DFT results

1. NbTa2CN2(010) surface in Amm2, no. 38, 18.2 Å film: BLYP density of states within about 0.2 eV of the Fermi level 0.376 states/eV per atom
2. MoWSi4 in C2/m, no. 12: DFT-r2SCAN density of states within about 0.2 eV of the Fermi level 0.073 states/eV per atom
3. Cu, (111) film, about 10 Å thick, with Au for the outermost Cu: DFT-PBE density of states within about 0.2 eV of the Fermi level 0.288 states/eV per atom
4. AgCd in P-6m2, no. 187: DFT-PBEsol density of states within about 0.2 eV of the Fermi level 0.309 states/eV per atom, mean Fermi velocity 12.28 10⁵ m/s